Q: What does r2SCAN give for Hf₂Nb₄C₃ (C2/m)?
A: The polycrystalline longitudinal elastic wave velocity vl is 6.042 km/s, the speed of sound (shear waves, polycrystal) is 3.404 km/s and the Debye temperature derived from elastic moduli is 459.9 K.

Task: estimate the HISS result for ordered In₀.₂Ga₀.₈As₀.₂Sb₀.₈(010) (Cm) (8.6 Å slab).
Answer: calculated bandgap energy 1.44 eV

Task: estimate the HSE06 result for LaZrNi₂Ge₂(112̄0) (P3̄m1) (8.3 Å slab).
Answer: calculated bandgap energy 0.00 eV

Q: What does PBEsol give for ordered RbLiS₀.₅Te₀.₅ (P4mm)?
A: The calculated bandgap energy is 2.31 eV.

Q: What does r2SCAN+D3(BJ) give for ordered Na₀.₅Li₀.₅VSe₁.₅S₀.₅ (C2/m)?
A: The calculated bandgap energy is 0.38 eV.

Task: estimate the r2SCAN result for the (100) surface of Y5CS5 (C2/m) (17.2 Å film).
Answer: calculated bandgap energy 0.00 eV

Q: What does vdW-DF3-opt2 give for Hf₂InTe₄ (P2/m)?
A: The DOS near EF (about ±0.4 eV) is 0.454 states/eV per atom.

Q: What does r2SCAN-L give for TaPt₂ (I4/mmm)?
A: The DOS near EF (about ±0.4 eV) is 0.389 states/eV per atom.